Calculated properties

HSE06@PBE gives orthorhombic Sn₂GeSiN₄ (Pmc2₁, No. 26) a calculated energy band gap of 1.1 eV. PET-MAD-S 1.6 (machine-learned potential) predicts that rhombohedral Sc₄YN₅ (R-3m, No. 166) (under biaxial strain of +1.6% in the (10-10) plane) has an E_strained − E_unstrained of 7.950 meV/atom and a mean biaxial stress (tension positive) of 6.460 GPa. r2SCAN gives Pb2TiHfO6 (P4/mmm) (at 8 GPa) a length of lattice vector a of 3.995 angstrom, a unit-cell edge length c of 7.915 angstrom, a density of 9.684 g/cm^3, an average nearest-neighbor distance ⟨dNN⟩ of 2.119 angstrom, a shortest O–X distance (X in the first shell) of 1.899 angstrom and a longest O bond length in the first coordination shell of 2.059 angstrom. PBEsol predicts that triclinic SnGeS₃Se (P1, No. 1) (under biaxial strain of +1.5% in the (001) plane) has an E_strained − E_unstrained of 0.212 meV/atom and a mean biaxial stress (tension positive) of 0.112 GPa. r2SCAN gives orthorhombic MnPtO₄ (Cmmm, No. 65) a calculated energy band gap of 0.0 eV. LDA predicts that trigonal Ga₃InTe₂Se₂ (P3m1, No. 156) has a bulk elastic modulus of 30 GPa. PBEsol gives monoclinic ZrCe₃O₈ (C2/c, No. 15) (+3.6% (010) biaxial strain, out-of-plane dimension fixed) an E_strained − E_unstrained of 37.21 meV/atom and a mean biaxial stress (tension positive) of 11.91 GPa. PBE predicts that tetragonal MoTiSr₃O₇ (I4mm, No. 107) has a heat of formation of -2.8 eV per atom.